At the r²SCAN level, Ru in the symmetric tilt Σ3(112)/[1-10] GB of fcc Ir (one solute per 0.72 nm² of boundary area) (remark: this method missed its lab check) shows an energy change on moving the solute from a substitutional site in bulk Ir to the most stable segregation site of 0.02 eV.